Simulation summary

[DFT-r2SCAN] Zr7Pt3 (P63mc), neutral Pt vacancy, Pt-rich: formation enthalpy = 3.7 eV
[DFT-r2SCAN] Mn-Fe-Al compound MnFe₃Al₂ (Cmmm, orthorhombic), neutral Mn vacancy defect, at the Mn-rich extreme: formation enthalpy = 1.7 eV
[DFT-r2SCAN] ZrPdGe (zirconium palladium germanide) (Pnma, orthorhombic), neutral Pd vacancy defect, at the Pd-rich extreme: formation enthalpy = 2.1 eV
[DFT-r2SCAN] Au-Hf-Al compound Au₂HfAl (Fm-3m, cubic), neutral Al vacancy defect, at the Al-rich extreme: formation enthalpy = 1.2 eV
[DFT-r2SCAN] Sr2NbN3 (C2/c), neutral N vacancy, N-rich: formation enthalpy = 3.5 eV
[DFT-r2SCAN] CaTiN₂ (calcium titanium nitride) (P4/nmm, tetragonal), neutral N vacancy defect, at the N-rich extreme: formation enthalpy = 2.7 eV
[DFT-r2SCAN] GdFe₂Ge₂ (gadolinium iron germanide) (I4/mmm, tetragonal), neutral Fe vacancy defect, at the Fe-rich extreme: formation enthalpy = 1.0 eV
[DFT-r2SCAN] Sc₃Hf₅N₈ (scandium hafnium nitride) (R-3m, rhombohedral), neutral N vacancy defect, at the N-rich extreme: formation enthalpy = 4.1 eV
[r²SCAN+rVV10] AgMnVO₄ (silver manganese vanadium oxide) (Pnma, orthorhombic), neutral O vacancy defect, at the O-rich extreme: formation enthalpy = 4.2 eV
[DFT-r2SCAN] Tl₃ErSe₃ (thallium erbium selenide) (P2₁/m, monoclinic), neutral Se vacancy defect, at the Se-rich extreme: formation enthalpy = 2.8 eV
[r²SCAN+rVV10] Cu₂CdSnTe₂Se₂ (C2, monoclinic), neutral Se vacancy defect, at the Se-rich extreme: formation enthalpy = 2.0 eV
[DFT-r2SCAN] orthorhombic ZnSiN2 (Pna21), neutral Zn vacancy, Zn-rich: formation enthalpy = 5.2 eV
[DFT-r2SCAN] alpha-tantalum hemicarbide (P-3m1, trigonal), neutral C vacancy defect, at the C-rich extreme: formation enthalpy = 3.5 eV
[DFT-r2SCAN] NiGeO₃ (R-3, rhombohedral), neutral Ge vacancy defect, at the Ge-rich extreme: formation enthalpy = 8.0 eV
[DFT-r2SCAN] CaNiIr (Imma), neutral Ni vacancy, Ni-rich: formation enthalpy = 1.3 eV
[DFT-r2SCAN] AgMgGaTe3 (C2221), neutral Ag vacancy, Ag-rich: formation enthalpy = 0.8 eV